Computed values

When the aqueous cleavage of the Si-O bond of Si(OH)2F-OSi(OH)3 (a cluster model of SiO2) by acid hydrolysis with H3O⁺ (3 further explicit waters, etchant at 1 mol/L, associative path) is calculated with r²SCAN-D4/SMD//B3LYP-D4 (remark: this method missed its lab check; in ωB97M-V/SMD it lies below a neighboring minimum, so is no barrier from that side; probably too high, as the hydronium must stay beside the bond), the Gibbs energy of the second transition state relative to the separated reactants (H transfer, 25 °C) is 55.6 kJ/mol, the Gibbs energy of the third transition state relative to the separated reactants (H transfer, 25 °C) is 67.8 kJ/mol and the Gibbs energy of the fourth transition state relative to the separated reactants (Si-O breaks, 25 °C) is 69.6 kJ/mol.
We ran optB88-vdW//r²SCAN+rVV10 on the reaction O-H* + Ru(PhEt)(Et-chd) → O-Ru(PhEt)(Et-chd·H)* (Ru(PhEt)(Et-chd) = (1-ethyl-1,4-cyclohexadiene)(ethylbenzene)ruthenium) at a full inhibitor layer of acetic acid (bound by AcOH + OH* → C2H3O2* + H2O; 0.7 per nm²) on methylated amorphous SiO2 (a model of SiOCH), with 2.8 Si-CH3 and 1.4 OH per nm² (1.45 nm² cell) (remark: not checked against measurements; crowded by its periodic images; one patch of a glass that a learned potential made; the slab may have a lower form) and found that its activation barrier (from the adsorbed state) is 1.81 eV.
When Y substituting for Si in 4H-carborundum (4H polytype, charge -1, on the Si site with 4 C at 1.88 to 1.89 Å, atom: C with 3 Si at 1.81 to 1.82 Å and 1 Y at 2.22 Å, 2.2 Å from the defect) is calculated with r²SCAN ΔSCF (remark: such values missed their lab check), the core-level C 1s binding-energy shift (relative to the same site in the perfect crystal) is -1.56 eV, the core-level C 1s binding-energy shift (relative to the mean over C's sites in the perfect crystal) is -1.59 eV, the initial-state part of the C 1s shift (relative to the same site in the perfect crystal) is -1.49 eV and the final-state (screening) part of the C 1s shift (relative to the same site in the perfect crystal) is -0.07 eV.
We ran HSE06 on a N-on-O antisite in sinoite (disilicon dinitride oxide) (charge +1, spin 1, about Cs symmetry, nucleus: N with 3 Si at 1.70 to 1.74 Å, 2.71 Å from the atom with the most spin, mean of 2 alike) (remark: HSE06, which gave the structure, may spread the hole too far) and found that its isotropic ¹⁴N hyperfine coupling a is 3.42 MHz, its axial ¹⁴N hyperfine coupling b (A∥ = a + 2b) is 2.15 MHz, its quadrupole coupling eQVzz/h of ¹⁴N is -1.81 MHz, its field-gradient asymmetry η is 0.07, its net spin on the atom (in its Voronoi cell) is 0.075 electrons and its net s spin on the atom (in its PAW sphere) is 0.003 electrons.